oxygen monovacancy in the near-interface region of HfO<sub>2</sub>/SiO<sub>2</sub> on (001) Si<sub>0.5</sub>Ge<sub>0.5</sub> under Si-matched in-plane strain, 2.2 Å into the amorphous SiO2 from interface 1, the upper (001) face of Si0.5Ge0.5 against SiO2, at a site bonded to 2 Si by hybrid DFT (HSE06) (remark: one site in one model; shallow levels aren't counted) => charge state stable throughout the band gap of Si<sub>0.5</sub>Ge<sub>0.5</sub> 0.00 e
O vacancy near the SiO<sub>2</sub>/Si<sub>0.5</sub>Ge<sub>0.5</sub>(001) interface, with Si<sub>0.5</sub>Ge<sub>0.5</sub> strained to Si, site in the amorphous SiO<sub>2</sub> film, 5.6 Å off interface 2, CN = 2 (Si) by TASK (remark: one site in one model; shallow levels aren't counted) => charge state stable throughout the band gap of Si<sub>0.5</sub>Ge<sub>0.5</sub> 0.00 e